## Nb (columbium) in Im-3m, tensile axis ∥ [111], all other σij = 0
r2SCAN meta-GGA results
true stress in tension at 1% strain: 0.40 GPa
true stress in tension at 2.5% strain: 1.16 GPa
true stress in tension at 3.8% strain: 1.59 GPa
true stress in tension at 4.4% strain: 1.69 GPa
true stress in tension at 5% strain: 1.73 GPa
true stress in tension at 7.5% strain: 3.40 GPa